compound, symmetry, functional, result
cubic Li6HgI8, Fm-3m, r2SCAN+rVV10, nearest-neighbour Li–I distance 2.99 Å; nearest-neighbour Hg–I distance 3.02 Å
tetragonal La2YMg, P4/mmm, r²SCAN, nearest-neighbour La–Mg distance 3.44 Å; nearest-neighbour La–Y distance 3.67 Å
cubic PmPdSb, F-43m, r2SCAN+rVV10, nearest-neighbour Pd–Sb distance 2.88 Å; nearest-neighbour Pm–Pd distance 2.88 Å
monoclinic La5Pd2Ge5, C2/m, r²SCAN, nearest-neighbour Pd–Ge distance 2.61 Å; shortest Ge–Ge distance 2.94 Å; nearest-neighbour La–Ge distance 3.09 Å; nearest-neighbour La–Pd distance 3.14 Å
monoclinic La2C2Te, C2/c, r²SCAN, shortest C–C distance 1.31 Å; nearest-neighbour La–C distance 2.50 Å; nearest-neighbour La–Te distance 3.31 Å
tetragonal SrCa2Sn9, P4/mmm, r²SCAN, nearest-neighbour Ca–Sn distance 3.34 Å; shortest Sn–Sn distance 3.34 Å; nearest-neighbour Sr–Sn distance 3.38 Å
NaPb2NpBr8, P2/m, r2SCAN+U, nearest-neighbour Np–Br distance 2.91 Å; nearest-neighbour Pb–Br distance 2.94 Å; nearest-neighbour Na–Br distance 3.01 Å
Rb3AgCu2F9, P-1, r2SCAN+U, nearest-neighbour Cu–F distance 1.87 Å; nearest-neighbour Ag–F distance 2.12 Å; nearest-neighbour Rb–F distance 2.87 Å
monoclinic ThGeN, P21/m, r²SCAN, nearest-neighbour Th–N distance 2.34 Å; shortest Ge–Ge distance 2.44 Å
tetragonal LiBiCu2F8, I422, r2SCAN+U, nearest-neighbour Cu–F distance 1.90 Å; nearest-neighbour Li–F distance 2.30 Å; nearest-neighbour Bi–F distance 2.35 Å
rhombohedral La6TaO12, R-3, r²SCAN, nearest-neighbour Ta–O distance 2.02 Å; nearest-neighbour La–O distance 2.34 Å
hexagonal NdPt2B, P6222, r²SCAN, nearest-neighbour Pt–B distance 2.11 Å; nearest-neighbour Nd–B distance 3.03 Å
C8H16Cl2O2Pt, C2/c, r2SCAN+rVV10, nearest-neighbour H–C distance 1.09 Å; nearest-neighbour C–O distance 1.29 Å; nearest-neighbour Pt–C distance 1.94 Å; nearest-neighbour Pt–Cl distance 2.39 Å
tetragonal SrGe2As2, P42mc, r2SCAN+rVV10, nearest-neighbour Ge–As distance 2.41 Å; nearest-neighbour Sr–As distance 3.26 Å
orthorhombic FeCoCuGe2, Pmma, r²SCAN, nearest-neighbour Fe–Ge distance 2.37 Å; nearest-neighbour Co–Ge distance 2.41 Å; shortest Cu–Cu distance 2.46 Å
triclinic C22H22N4NiO4, P-1, r2SCAN+rVV10, nearest-neighbour H–C distance 1.08 Å; nearest-neighbour N–C distance 1.16 Å; nearest-neighbour C–O distance 1.27 Å; shortest C–C distance 1.38 Å; nearest-neighbour Ni–O distance 2.01 Å